First-principles data

Crystal	Space group	System	Theory	Remark	Result
an extra Mg atom in amorphous Ga2O3	-	Fermi level at mid-gap	PBEsol on r2SCAN geometries	not checked against measurements; a learned potential made the glass	energetically favored charge state 2 e
SiF4 adsorbed on H-terminated Si(110), with one H on each top Si atom	-	molecularly adsorbed at 0.80 per nm²	ωB97M-V//r2SCAN+rVV10	not checked against measurements	adsorption energy, negative when adsorption is favourable -0.20 eV
gas-phase ligand exchange between InF3 and SiH2I2 to form InF2I and SiH2FI	-	-	r2SCAN-D4//ωB97X-D3(BJ)	not checked against measurements	enthalpy change of the reaction at 298 K -149.4 kJ/mol
gallium nitride	-	Ge–Mg defect pair (GeGa–MgGa), in the q = 0 charge state	DFT (r2SCAN)	such values missed their lab check, which had only other elements	initial-state ΔBE(Ga 2p) vs. defect-free crystal (single atom at r = 4.8 Å from defect center) -0.22 eV
initially bare Al(110), then modified (added O: 8.9 per nm²)	-	recoil ejection of O from the surface, kick along the outward normal to the O atom, which has 2 O-Al bonds to the surface and is outermost, 0.90 nm² cell at 0 K	PBEsol on r2SCAN geometries	the same calculation in r2SCAN missed its lab check on differences between elements' cohesive energies	vertical dissociation energy for removing a neutral oxygen atom at fixed geometry 8.84 eV
single adatom of Co on Cu(100) with one quarter of its top-layer sites taken by Pt	-	-	transition-state theory on PBEsol with r2SCAN+rVV10's prefactor	not checked against measurements; the added element's arrangement is assumed; the prefactor is assumed, and may be tenfold off	rate per path of the adatom exchange mechanism with a surface-layer atom at 25 °C 0.00051 s⁻¹; rate per path of the adatom exchange mechanism with a surface-layer atom at 100 °C 0.79 s⁻¹; rate per path of the adatom exchange mechanism with a surface-layer atom at 250 °C 3400 s⁻¹; rate per path of the adatom exchange mechanism with a surface-layer atom at 400 °C 350000 s⁻¹
clean strained-Si (001) surface (2×1, −1.5% in-plane strain)	-	reaction Ga (adatom) + Si (top layer) → Ga (top layer) + Si (adatom) (an adatom's exchange into the top layer), A = 2.29 nm² per surface cell	rev-vdW-DF2//r2SCAN+rVV10	not checked against measurements	reaction energy ΔE 0.69 eV
a-InZnO (In:Zn = 1:5)	-	O atom (bonded to 2 In and 3 Zn; 2.66 Å from the defect) at an O vacancy holding two H (charge +2; as one H on metal and a hydroxyl; the missing O was bonded to 2 In and 2 Zn; nearest metals Zn at 1.8 Å, In at 2.4 Å, In at 2.4 Å, Zn at 2.8 Å and Zn at 3.6 Å)	HSE06 on r2SCAN geometries	such values missed their lab check; a learned potential made the glass	C_Q(¹⁷O) 1.28 MHz
4H-polytype SiC, (000-1) surface with bilayer steps, remaining dangling bonds terminated by H	-	reaction BH2* → BH* + H* (decomposition of an adsorbed fragment; the group's H moves to a surface Si atom that is two bonds from its site) at two neighbouring atoms of a step's edge (Si-BH2 and bare Si), A = 2.62 nm² per surface cell	ωB97M-V//r2SCAN+rVV10 with a CCSD(T) cluster correction	r2SCAN+rVV10 missed its lab check on barriers; a higher saddle may lie on the way	barrier height 0.68 eV; activation energy of the reverse reaction 0.30 eV
dititanium nitride	P42/mnm	vacancy-assisted Bi migration, occupying the Ti lattice site, associated with a missing Ti atom	RPBE on r2SCAN geometries	the same calculation in r2SCAN missed its lab check	Q at fixed vacancy concentration 0.32 eV
m-hafnium oxide	-	Cd on the Hf site (CdHf), charge 0, atom: Cd with 6 O at 2.14 to 2.42 Å, part of the defect	HSE06 ΔSCF on r2SCAN geometries	such values missed their lab check, which had only other elements	Cd 3d core-level binding energy shift relative to substitutional Cd on the Hf site in charge state -2 0.70 eV
SiCl4(ads) → SiCl3(ads) + Cl(ads) on Si-terminated CoSi2(111), PF3-precovered at 1.8 nm⁻²	-	in-plane cell area 1.12 nm²	rev-vdW-DF2	this method missed its lab check on clean surfaces' barriers	transition-state energy relative to the adsorbed reactant 1.27 eV; E_TS relative to the gas-phase reactant 0.78 eV; TS energy shift, covered minus clean surface, gas-referenced 0.12 eV
titanium diboride	P6/mmm	vacancy-assisted Ta migration, occupying the Ti lattice site, associated with a missing Ti atom	DFT (r2SCAN)	-	net Bader charge of the Ta atom in the transition state 1.43 e; magnetic moment of Ta at the transition state 0 μB; V_rel (saddle point) 6.1 Å3; minimum Ta-B distance at the transition state 2.13 Å; minimum Ta-Ti distance at the transition state 2.66 Å
a-InGaO (In:Ga = 1:5)	-	O atom (bonded to 3 Ga; 3.85 Å from the defect) at interstitial H (charge -1; as a hydroxyl; nearest metals Ga at 2.3 Å, Ga at 2.7 Å, Ga at 2.7 Å, Ga at 2.7 Å and In at 2.8 Å)	HSE06 on r2SCAN geometries	such values missed their lab check; a learned potential made the glass; metals trap two of the electrons, and in HSE06 such forms are almost never as stable as charge +1; includes a lasting rearrangement of the glass	C_Q(¹⁷O) 4.60 MHz
gas-phase reaction AlMe2(NiPr2) → AlHMe2 + iPrN=CMe2	-	-	ωB97M-V//PBE0-D3(BJ)	not checked against measurements	reaction free energy at 700 K and 1 bar 16 kJ/mol
near-interface Si vacancy in SiO2/Si(111)	-	0.9 Å into the Si from interface 1, at a site bonded to 1 O + 3 Si	hybrid DFT (HSE06)	one site in one model; includes a wider rearrangement of the stack; the carrier is trapped on other atoms nearby; its rebonding leaves an atom further out short of a bond; a broken-symmetry spin state; this method missed its lab check	ε_vert(0→-1) − E_V(Si) 1.15 eV; relaxation energy after the vertical transition from charge 0 to -1 0.21 eV; ε_vert(-1→0) − E_V(Si) 0.75 eV; relaxation energy after the vertical transition from charge -1 to 0 0.19 eV; mass-weighted structural difference between the equilibrium geometries in charge states 0 and -1 2.2 amu^½ Å
AuAl2	Fm-3m	free-standing 1.04 nm thick (111) film, 9 atomic layers, both faces Al-terminated and cut 0.87 Å above the next Au layer, 300 K, current along [10-1]	DFT (r2SCAN)	not checked against measurements	width-normalized ballistic conductance 9.24 G₀/nm; conductance per unit cross-section in the ballistic limit 0.688 ×10¹⁵ S/m²; bulk-normalized ballistic conductance per area 0.966; ratio of electrical conductivity to that of the bulk for a common constant relaxation time 0.653
reaction Ir(C2H4)2(Cp)* + O* → Ir(C2H4)2* + cyclo[CH(O)CHCHCHCH]* on Ir(100)	-	-	harmonic transition-state theory on rev-vdW-DF2	this method missed its lab check on barriers; a bond is so stretched that an adsorbate may be little more than its pieces; the path may rise further; only an estimate, as no saddle converged	log10 of the reverse rate constant in s⁻¹ at 300 °C, per site at unit coverages -18.4
an extra Bi atom in amorphous Ru37Ta37N26	-	relaxed from the largest voids, mean over sites	RPBE on r2SCAN geometries	the same calculation in r2SCAN missed its lab check; a learned potential made the glass; single hops understate the barrier to diffusion	energy barrier of the most facile single hop 3.27 eV; solution energy at the transition state of the lowest-barrier hop (bulk Bi reference) 5.90 eV
amorphous In-Ga-Zn-O (In:Ga:Zn = 2:1:3)	-	Zn atom (bonded to 4 O; 3.25 Å from the defect) at interstitial H (charge -1; as a hydroxyl; nearest metals Zn at 2.4 Å, Ga at 2.4 Å, Zn at 2.4 Å, Zn at 2.7 Å and Ga at 3.1 Å)	LAK on r2SCAN geometries	such values missed their lab check; a learned potential made the glass; it may ionize in a larger cell; metals trap two of the electrons, and in HSE06 such forms are almost never as stable as charge +1	zinc-67 quadrupolar coupling C_Q 25.5 MHz
bare C54-phase TiSi2(001)	-	surface Ti atom (bonded to 8 Si, and to 5 C of the adsorbate; 0.4 Å above the adsorbate-free surface's top heavy atom) beside intact adsorbed HfCp(NMe2)3, at a coverage of 0.64/nm²	r2SCAN ΔSCF on r2SCAN+rVV10 geometries	its lab check passed, but had no case like this; the thin slab distorts; the surface is metastable, as it has a lower form; partly dissociated, with a bond stretched by over 18%; at best metastable, as a reacted form is lower	E_B(Ti 2p3/2) − E_B(substrate Ti 2p3/2) 0.89 eV; Ti 2p3/2 XPS shift due to initial-state effects, measured from the substrate's own peak 1.28 eV; final-state component of the Ti 2p3/2 CLS (referenced to the substrate line) -0.39 eV
bilayer of α-In2Se3-type In2S3 (fourfold side down) on α-In2Se3-type In2S3 (fourfold side up) midway between AcBbA BcCaB and AcBbA CaAbC stacking	-	with -2% biaxial strain applied, stacking notation starts at the bottom, capitals mark anions	optB86b-vdW	not checked against measurements; a layer's own planes slip at some shifts, so it may keep its form only by symmetry	ΔE relative to AcBbA BcCaB stacking 17.47 meV per unit cell; interlayer gap Δz between the interfacial atomic planes 3.099 Å
a-InGaZnO4 with OH coverage of 6.9 nm⁻²	-	C atom (in C2H6GaO; bonded to 2 H, C and Ga) of the adsorbed product of the step O-GaEt2* + H2O → O-GaEt(OH)* + C2H6 (earlier: GaEt3 binds at O-H and loses Et as C2H6), at a coverage of 0.86/nm²	HSE06 ΔSCF on r2SCAN+rVV10 geometries	not checked against measurements; one small patch, and a learned potential made the glass; the surface is metastable, as it has a lower form; the product may have lower forms	C 1s core-level shift vs. C bonded to 2 H, C and Ga in gas-phase GaEt3 -0.66 eV
Re on Ti's site in amorphous Ti35Al15N50	-	mean over sites	DFT (r2SCAN)	not checked against measurements; a learned potential made the glass; some hops don't start from their lowest state; sites were chosen for an easy hop of the host's atom	energy barrier for hopping into an adjacent Ti vacancy 0.66 eV